Simulation summary

r2SCAN shifted to the HSE06 gap+SOC gives NaBiSnS3 (P21/m) a refractive index at 589 nm (at 4° from a) of 3.41, a refractive index at 589 nm (nearly perpendicular to the ab plane) of 3.60 and a refractive index at 589 nm (along b) of 3.86.